Within r²SCAN, AmAu4 (I4/mmm) is found to have a net magnetic moment μ of 0.00 μB/atom. Within r²SCAN+U+rVV10, CoWTeO6 (#18) is found to have a net magnetic moment μ of 0.00 μB/atom. Within r²SCAN, Pb2MnOsO8 (Cmmm) is found to have a net magnetic moment μ of 0.00 μB/atom. NaCaPuCl6 (#163) was studied in r²SCAN+U, where its net magnetic moment μ equals 0.56 μB/atom. CaMg2Co9 (#166) was studied in r²SCAN, where its net magnetic moment μ equals 1.24 μB/atom. Within r²SCAN+U, LiMn2SbO6 (R3) is found to have a net magnetic moment μ of 0.80 μB/atom. PbYPuO6 (#163) was studied in r²SCAN+U, where its net magnetic moment μ equals 0.00 μB/atom. Within r²SCAN+U, Tl4PaNp3O12 (#148) is found to have a net magnetic moment μ of 0.30 μB/atom. B2 TiCu (#221) was studied in r²SCAN, where its net magnetic moment μ equals 0.49 μB/atom. Cs3Rb2NpF9 (#164) was studied in r²SCAN, where its net magnetic moment μ equals 0.00 μB/atom. YbAsO4 (I41/amd) was studied in r²SCAN, where its net magnetic moment μ equals 0.00 μB/atom. BaZrAs (P4/nmm) was studied in r²SCAN+rVV10, where its net magnetic moment μ equals 0.00 μB/atom. Na4YPu3S8 (R-3m) was studied in r²SCAN, where its net magnetic moment μ equals 0.94 μB/atom. Within r²SCAN, Co2ZnIn (#47) is found to have a net magnetic moment μ of 0.78 μB/atom. CsRhUSe3 (Cmcm) was studied in r²SCAN+rVV10, where its net magnetic moment μ equals 0.00 μB/atom. Within r²SCAN, Ce6PuCoTl2 (#225) is found to have a net magnetic moment μ of 0.00 μB/atom.